{"formula": "NbPtGa", "sg": "F-43m", "case": "+1% uniaxial strain along [001]", "xc": "DFT-LDA", "E_strained − E_unstrained [meV atom⁻¹]": 0.742, "longitudinal stress in uniaxial tension (+) or compression (−) [GPa]": 1.388}
{"formula": "B3 MgTe", "case": "biaxially strained by -1% in the (111) plane", "xc": "WC", "calculated minimum direct band gap [eV]": 2.347, "expt.": "unstrained MgTe (zincblende, F-43m): band gap = 3.4 eV (direct, low temperature)"}
{"formula": "Al2Ga2Te3S3", "sg": "Cm", "xc": "r2SCAN+D3(BJ)", "average nearest-neighbor distance around S (CN = 3) [Å]": 2.401, "average nearest-neighbor distance around Te (CN = 3) [Å]": 2.685}
{"formula": "Pd4YNdLa2", "sg": "Cm", "xc": "rVV10+U", "density of states within about 0.4 eV of the Fermi energy [states/eV per atom]": 0.742, "spin polarization ratio near the Fermi energy [%]": 2.57, "maximum local spin moment [μ_B]": 3.043}
{"formula": "RbNaTeBr4Cl2", "sg": "C2", "xc": "HSE12", "lowest q = 0 optical phonon frequency ν_opt (minus sign if imaginary) [cm-1]": 18.63}
{"formula": "Al2GaGe", "sg": "R3m", "xc": "DFT (r2SCAN)", "a-axis lattice constant [Å]": 4.002, "c [Å]": 16.29, "calculated density [g/cm3]": 4.328, "avg. NN distance r_NN [Å]": 2.647}
{"formula": "VCu2TeS3", "sg": "Cm", "xc": "SCAN+rVV10", "enthalpy of formation [eV atom⁻¹]": -0.53}
{"formula": "Cd3MgTeS3", "sg": "Cm", "xc": "hybrid DFT (HSE06)", "mean atomic volume [Å³ per atom]": 27.0}
{"formula": "Sn3P4", "sg": "P-43m", "xc": "DFT (PBEsol)", "c44 [GPa]": 38.30, "Voigt-Reuss-Hill Poisson ratio ν_VRH": 0.224, "polycrystalline longitudinal elastic wave velocity v_l [km s⁻¹]": 4.184, "speed of sound (shear waves, polycrystal) [km s⁻¹]": 2.495, "Debye temperature from elastic wave velocities [K]": 284.3}
{"formula": "KB2TaO6", "sg": "R-3", "xc": "SevenNet-l3i5 (machine-learned potential)", "lowest q = 0 optical phonon frequency ν_opt (minus sign if imaginary) [cm-1]": 100.4}
{"formula": "InAlP2", "sg": "I-42d", "xc": "PET-OMAD-S (machine-learned potential)", "mean atomic volume [Å³ per atom]": 22.7}
{"formula": "AgAu5In2", "sg": "I4/mmm", "xc": "DFT (r2SCAN)", "density of states within about 0.4 eV of the Fermi energy [states/eV per atom]": 0.290, "max. Γ phonon freq. (computed cell) [cm-1]": 145.1}
{"formula": "TaS2H", "sg": "R3m", "xc": "r2SCAN+D3(BJ)", "remark": "without LO-TO splitting", "highest phonon wavenumber at q = 0 (without LO–TO splitting) [cm-1]": 1471}
{"formula": "Hf3PtSe8", "sg": "P-3m1", "case": "+1.6% biaxial strain in the (0001) plane, other dimensions held", "xc": "HSEsol+SOC", "calculated minimum direct band gap [eV]": 1.526}
{"formula": "GaKGeBrCl5", "sg": "P1", "xc": "hybrid DFT (HSE06)", "calculated minimum direct band gap [eV]": 4.022}
{"formula": "Ca4CsP2As", "sg": "P4/mmm", "xc": "MACE-MPA-0 (machine-learned potential)", "c44 [GPa]": 1.45, "Voigt-Reuss-Hill Poisson ratio ν_VRH": 0.341}